{"formula": "tetragonal niobium diantimonide", "sg": "I4/mcm", "xc": "r²SCAN", "optical reflectivity R at 450 nm [%]": 49, "optical reflectivity R at 550 nm [%]": 52, "optical reflectivity R at 633 nm [%]": 50, "optical reflectivity R at 650 nm [%]": 50}
{"formula": "Ca2Pd3Sb2", "sg": "C2/m", "xc": "r²SCAN", "optical reflectivity R at 450 nm [%]": 42, "optical reflectivity R at 550 nm [%]": 42, "optical reflectivity R at 633 nm [%]": 48, "optical reflectivity R at 650 nm [%]": 49}
{"formula": "orthorhombic Cu₇Zn₂Al₂", "sg": "Imm2", "xc": "r²SCAN", "optical reflectivity R at 450 nm [%]": 54, "optical reflectivity R at 550 nm [%]": 61, "optical reflectivity R at 633 nm [%]": 68, "optical reflectivity R at 650 nm [%]": 68}
{"formula": "rhombohedral PaHCl", "sg": "R3̄m", "xc": "r2SCAN+rVV10", "optical reflectivity R at 450 nm [%]": 33, "optical reflectivity R at 550 nm [%]": 34, "optical reflectivity R at 633 nm [%]": 43, "optical reflectivity R at 650 nm [%]": 45}
{"formula": "monoclinic RhV₂S₆", "sg": "C2/m", "xc": "r2SCAN+rVV10", "optical reflectivity R at 450 nm [%]": 39, "optical reflectivity R at 550 nm [%]": 39, "optical reflectivity R at 633 nm [%]": 41, "optical reflectivity R at 650 nm [%]": 42}
{"formula": "tetragonal Pd₇SnGe₂", "sg": "I4/mmm", "xc": "r²SCAN", "optical reflectivity R at 450 nm [%]": 53, "optical reflectivity R at 550 nm [%]": 60, "optical reflectivity R at 633 nm [%]": 58, "optical reflectivity R at 650 nm [%]": 59}
{"formula": "WRu2Pt", "sg": "P4/mmm", "xc": "r²SCAN", "optical reflectivity R at 450 nm [%]": 65, "optical reflectivity R at 550 nm [%]": 67, "optical reflectivity R at 633 nm [%]": 69, "optical reflectivity R at 650 nm [%]": 69}
{"formula": "Ti2P", "sg": "I4/mmm", "xc": "r²SCAN", "optical reflectivity R at 450 nm [%]": 44, "optical reflectivity R at 550 nm [%]": 51, "optical reflectivity R at 633 nm [%]": 58, "optical reflectivity R at 650 nm [%]": 59}
{"formula": "rhombohedral Sr₂Pd₅Au₁₂", "sg": "R3̄m", "xc": "r²SCAN", "optical reflectivity R at 450 nm [%]": 50, "optical reflectivity R at 550 nm [%]": 53, "optical reflectivity R at 633 nm [%]": 55, "optical reflectivity R at 650 nm [%]": 56}
{"formula": "cubic NaAg₂", "sg": "Fd3̄m", "xc": "r²SCAN", "optical reflectivity R at 450 nm [%]": 74, "optical reflectivity R at 550 nm [%]": 82, "optical reflectivity R at 633 nm [%]": 82, "optical reflectivity R at 650 nm [%]": 82}
{"formula": "orthorhombic Hf₂ZrIr₂In₃", "sg": "Amm2", "xc": "r²SCAN", "optical reflectivity R at 450 nm [%]": 53, "optical reflectivity R at 550 nm [%]": 58, "optical reflectivity R at 633 nm [%]": 57, "optical reflectivity R at 650 nm [%]": 57}
{"formula": "Sc3MgHf2", "sg": "P4/mmm", "xc": "r²SCAN", "optical reflectivity R at 450 nm [%]": 50, "optical reflectivity R at 550 nm [%]": 56, "optical reflectivity R at 633 nm [%]": 55, "optical reflectivity R at 650 nm [%]": 55}
{"formula": "Li2PtIn", "sg": "F-43m", "xc": "r²SCAN", "optical reflectivity R at 450 nm [%]": 49, "optical reflectivity R at 550 nm [%]": 76, "optical reflectivity R at 633 nm [%]": 81, "optical reflectivity R at 650 nm [%]": 83}
{"formula": "monoclinic Ti₄RuS₈", "sg": "C2/m", "xc": "r²SCAN", "optical reflectivity R at 450 nm [%]": 37, "optical reflectivity R at 550 nm [%]": 39, "optical reflectivity R at 633 nm [%]": 34, "optical reflectivity R at 650 nm [%]": 34}
{"formula": "Mg4Ir2Au", "sg": "I4/mmm", "xc": "r²SCAN", "optical reflectivity R at 450 nm [%]": 51, "optical reflectivity R at 550 nm [%]": 51, "optical reflectivity R at 633 nm [%]": 54, "optical reflectivity R at 650 nm [%]": 54}
{"formula": "tetragonal TaV₅Ir₂", "sg": "P4̄m2", "xc": "r²SCAN", "optical reflectivity R at 450 nm [%]": 62, "optical reflectivity R at 550 nm [%]": 67, "optical reflectivity R at 633 nm [%]": 66, "optical reflectivity R at 650 nm [%]": 67}
{"formula": "tetragonal V₃Mo₂Rh", "sg": "P4/mmm", "xc": "r²SCAN", "optical reflectivity R at 450 nm [%]": 57, "optical reflectivity R at 550 nm [%]": 63, "optical reflectivity R at 633 nm [%]": 67, "optical reflectivity R at 650 nm [%]": 68}
{"formula": "triclinic Ag₆ZnGa", "sg": "P1̄", "xc": "r²SCAN", "optical reflectivity R at 450 nm [%]": 71, "optical reflectivity R at 550 nm [%]": 79, "optical reflectivity R at 633 nm [%]": 82, "optical reflectivity R at 650 nm [%]": 83}
{"formula": "Li(O2)4", "sg": "R-3m", "xc": "r²SCAN", "optical reflectivity R at 450 nm [%]": 11, "optical reflectivity R at 550 nm [%]": 6, "optical reflectivity R at 633 nm [%]": 3, "optical reflectivity R at 650 nm [%]": 3}
{"formula": "La2Pd4GeP3", "sg": "P4mm", "xc": "r²SCAN", "optical reflectivity R at 450 nm [%]": 44, "optical reflectivity R at 550 nm [%]": 46, "optical reflectivity R at 633 nm [%]": 43, "optical reflectivity R at 650 nm [%]": 43}
{"formula": "orthorhombic V₄O₉", "sg": "Pnma", "xc": "r2SCAN+U", "optical reflectivity R at 450 nm [%]": 18, "optical reflectivity R at 550 nm [%]": 19, "optical reflectivity R at 633 nm [%]": 16, "optical reflectivity R at 650 nm [%]": 16}
{"formula": "hexagonal Th₂IrAs₂", "sg": "P6₃/mmc", "xc": "r²SCAN", "optical reflectivity R at 450 nm [%]": 36, "optical reflectivity R at 550 nm [%]": 38, "optical reflectivity R at 633 nm [%]": 46, "optical reflectivity R at 650 nm [%]": 46}
{"formula": "CoGe", "sg": "P63/mmc", "xc": "r²SCAN", "optical reflectivity R at 450 nm [%]": 37, "optical reflectivity R at 550 nm [%]": 44, "optical reflectivity R at 633 nm [%]": 51, "optical reflectivity R at 650 nm [%]": 53}
{"formula": "Pt2Ga", "sg": "Pnma", "xc": "r²SCAN", "optical reflectivity R at 450 nm [%]": 51, "optical reflectivity R at 550 nm [%]": 58, "optical reflectivity R at 633 nm [%]": 62, "optical reflectivity R at 650 nm [%]": 62}
{"formula": "monoclinic Y₃Ga₄Si₂", "sg": "C2/m", "xc": "r²SCAN", "optical reflectivity R at 450 nm [%]": 50, "optical reflectivity R at 550 nm [%]": 59, "optical reflectivity R at 633 nm [%]": 59, "optical reflectivity R at 650 nm [%]": 58}
{"formula": "orthorhombic trinickel boride", "sg": "Pnma", "xc": "r²SCAN", "optical reflectivity R at 450 nm [%]": 49, "optical reflectivity R at 550 nm [%]": 60, "optical reflectivity R at 633 nm [%]": 63, "optical reflectivity R at 650 nm [%]": 64}
{"formula": "orthorhombic Ca₂Mg₃Ga₄", "sg": "Cmce", "xc": "r²SCAN", "optical reflectivity R at 450 nm [%]": 65, "optical reflectivity R at 550 nm [%]": 66, "optical reflectivity R at 633 nm [%]": 68, "optical reflectivity R at 650 nm [%]": 69}
{"formula": "RhPd3Cu2", "sg": "P4/mmm", "xc": "r²SCAN", "optical reflectivity R at 450 nm [%]": 62, "optical reflectivity R at 550 nm [%]": 67, "optical reflectivity R at 633 nm [%]": 70, "optical reflectivity R at 650 nm [%]": 70}
{"formula": "rhombohedral HfZr₃Ru₄", "sg": "R3̄m", "xc": "r²SCAN", "optical reflectivity R at 450 nm [%]": 47, "optical reflectivity R at 550 nm [%]": 49, "optical reflectivity R at 633 nm [%]": 54, "optical reflectivity R at 650 nm [%]": 54}
{"formula": "orthorhombic MgPd₅", "sg": "Cmmm", "xc": "r²SCAN", "optical reflectivity R at 450 nm [%]": 61, "optical reflectivity R at 550 nm [%]": 64, "optical reflectivity R at 633 nm [%]": 68, "optical reflectivity R at 650 nm [%]": 68}
{"formula": "monoclinic La₃SnO", "sg": "C2/m", "xc": "r2SCAN+rVV10", "optical reflectivity R at 450 nm [%]": 45, "optical reflectivity R at 550 nm [%]": 47, "optical reflectivity R at 633 nm [%]": 48, "optical reflectivity R at 650 nm [%]": 49}
{"formula": "orthorhombic CuZn₃", "sg": "Pmmn", "xc": "r²SCAN", "optical reflectivity R at 450 nm [%]": 67, "optical reflectivity R at 550 nm [%]": 58, "optical reflectivity R at 633 nm [%]": 42, "optical reflectivity R at 650 nm [%]": 36}